First-principles data

Q: What does r2SCAN+rVV10 give for a surface O atom (bonded to 2 La, and to Ta of the adsorbate; level with the adsorbate-free surface's top heavy atom) beside the adsorbed product of the step O-Ta(NMe2)4* + H2O → O-Ta(NMe2)3(OH)* + HNMe2 (earlier: Ta(NMe2)5 binds at O-H and loses NMe2 as HNMe2) on hydroxylated hexagonal La2O3(0001), with 10.0 OH per nm² (coverage 0.83 per nm²) (remark: one of several forms of this termination; the surface is metastable, as it has a lower form; the product may have lower forms)?
A: The d_O-La is 2.51 Å and the interatomic distance of the O-Ta bond (substrate to adsorbate) is 1.90 Å.